DFT results

rhombohedral CdClHO in R3m, gap: HSE06, wavelength: 589, thickness: 500 by r2SCAN+rVV10 → theoretical Kane energy of the transition across the least direct gap 0.15 eV
orthorhombic B4O7Zn in Cmcm, gap: G0W0, wavelength: 193, thickness: 500 by r2SCAN → theoretical Kane energy of the transition across the least direct gap 0.00 eV
hexagonal potassium zinc phosphide (KZnP) in P6_3/mmc, gap: HSE06, wavelength: 589, thickness: 500 by r2SCAN+rVV10 → theoretical Kane energy of the transition across the least direct gap 4.64 eV
tetragonal lithium nickel vanadium oxide (LiNiVO4) in P4_122, gap: HSE06, wavelength: 589, thickness: 500 by r2SCAN+U → theoretical Kane energy of the transition across the least direct gap 0.41 eV
tetragonal IO9TaTiV2 in P4/n, gap: G0W0, wavelength: 589, thickness: 500 by r2SCAN+rVV10 → theoretical Kane energy of the transition across the least direct gap 0.04 eV
monoclinic yttrium silver aluminum oxide (Y23AgAl8O48) in Pm, gap: HSE06, wavelength: 589, thickness: 500 by r2SCAN → theoretical Kane energy of the transition across the least direct gap 0.00 eV
monoclinic CuGa2O6P in C2/c, gap: HSE06, wavelength: 589, thickness: 500 by r2SCAN → theoretical Kane energy of the transition across the least direct gap 0.00 eV
tetragonal BeCaCdF4O4S in I-4m2, gap: HSE06, wavelength: 589, thickness: 500 by r2SCAN → theoretical Kane energy of the transition across the least direct gap 0.00 eV
monoclinic magnesium iron oxide (MgFe2O3) in C2/c, gap: HSE06, wavelength: 589, thickness: 500 by r2SCAN+U → theoretical Kane energy of the transition across the least direct gap 0.01 eV
monoclinic Be3HN2O3Re in Pm, gap: HSE06, wavelength: 589, thickness: 500 by r2SCAN+rVV10 → theoretical Kane energy of the transition across the least direct gap 4.26 eV